Calculated properties

When the band of the umbrella of SiH3 bonded to Si (mixed with the wag of SiH2 bonded to C and Si; one mode per cell) at the reacting site after the step Si2H6(g) → Si2H5* + H* (at the two atoms of one dimer (bare Si and bare C)) on bare Si(001) slab with the (2×1) reconstruction (cell area 2.4 nm²) is calculated with GGA-PBEsol (remark: the product may have lower forms), the harmonic wavenumber is 793 cm^-1. We ran RPBE at r2SCAN's lattice on the boron–phosphorus complex (B_Si–P_Si) in alpha-quartz SiO₂ (charge 0, C1 symmetry, local vibrational mode: the highest of 6) (remark: its lab check passed, but had no case like this) and found that its harmonic wavenumber is 1291 cm^-1. We ran r²SCAN on the carbon–fluorine complex (C_Al–F_O) in α-Al₂O₃ (charge +2, C1 symmetry, local vibrational mode: the 2nd highest of 3) (remark: its lab check passed, but had no case like this) and found that its harmonic wavenumber is 1386 cm^-1 and its harmonic LVM frequency (defect carbon as ¹³C instead of ¹²C) is 1345 cm^-1. When gaseous NF3⁻ (doublet, much stretched, anion of: nitrogen trifluoride) is calculated with ωB97X-D3(BJ), the harmonic vibrational wavenumber (mode 1 of 6, in increasing order) is 120 cm^-1, the harmonic vibrational wavenumber (mode 2 of 6, in increasing order) is 162 cm^-1, the harmonic vibrational wavenumber (mode 3 of 6, in increasing order) is 286 cm^-1, the harmonic vibrational wavenumber (mode 4 of 6, in increasing order) is 556 cm^-1, the harmonic vibrational wavenumber (mode 5 of 6, in increasing order) is 902 cm^-1 and the harmonic vibrational wavenumber (mode 6 of 6, in increasing order) is 1029 cm^-1. We ran r²SCAN on the carbon–strontium complex (C_O–Sr_Hf) in monoclinic HfO₂ (space group P2₁/c) (charge +4, at a 3-fold site of O, C1 symmetry, local vibrational mode: the highest of 4, mainly a stretch of O-C) (remark: its lab check passed, but had no case like this) and found that its harmonic wavenumber is 1490 cm^-1, its harmonic LVM frequency (defect carbon as ¹³C instead of ¹²C) is 1447 cm^-1 and its harmonic LVM frequency with one ¹⁶O located 1.28 Å from the defect C replaced by ¹⁸O is 1477 cm^-1. We ran r²SCAN on the aluminum–silicon complex (Al_Si–Si_N) in beta-Si₃N₄ (charge +2, C1 symmetry, local vibrational mode: the 2nd highest of 3, mostly of atoms other than the defect's Al, in a phonon gap) (remark: its lab check passed, but had no case like this) and found that its harmonic wavenumber is 779 cm^-1. We ran PBEsol at r2SCAN's lattice on interstitial N next to interstitial O in 4H-SiC (space group P63mc) (4H polytype, charge +1, Cs symmetry, local vibrational mode: the highest of 5 found about its light atoms) and found that its harmonic wavenumber is 1308 cm^-1. When the band of the umbrella of SiH3 bonded to Si (one mode per cell) at the reacting site after the step SiH4(g) → SiH3* + H* (at the two atoms of one dimer (bare Si and bare Si)) on clean Si0.25Ge0.75(001)-2×1 (2.5 nm² cell) is calculated with GGA-PBEsol (remark: the product may have lower forms), the harmonic wavenumber is 805 cm^-1. When the band of the antisymmetric Al-N stretch of NH bonded to three Al (mixed with the skeletal bend at NH bonded to three Al; skeletal bend at Al bonded to three N and O; 9 modes per cell) on AlN(101̄0) slab with a single H adsorbed on every top-layer N and a single OH on every top-layer Al (cell area 0.9 nm²) is calculated with rev-vdW-DF2, the intensity-weighted band center in the harmonic approximation is 642 cm^-1.